First-principles data

Crystal; Space group; System; Functional; Remark; Largest shift of a host atom [Å]
rhombohedral Na2YTlBr6; No. 146; neutral vacant Y site (Va_Y), cell size N_atoms = 40; r2SCAN; -; 1.245
tetragonal Sr8Sb5S; No. 82; neutral Sr self-interstitial (Sr_i), cell size N_atoms = 28; r2SCAN; -; 0.450
tetragonal Cs4TeHI; No. 107; neutral vacant Cs site (Va_Cs) (next to 1 H), cell size N_atoms = 35; r2SCAN; -; 0.820
monoclinic BaCrSeO6; No. 5; neutral Cu in an interstitial position (Cu_i), cell size N_atoms = 27; r2SCAN; doubtful; 0.258
orthorhombic In2GaAl2As5; No. 44; neutral Li in an interstitial position (Li_i), cell size N_atoms = 30; r2SCAN; -; 0.085
SrCa2YPd; P4/mmm; neutral Sr interstitial, 30-atom cell; r2SCAN; -; 2.106
Ga6AlAs6Sb; R3m; neutral Ga interstitial, 42-atom cell; PBEsol; -; 0.155
orthorhombic Si3C2Ge; No. 31; neutral C self-interstitial (C_i), cell size N_atoms = 24; r2SCAN; -; 1.200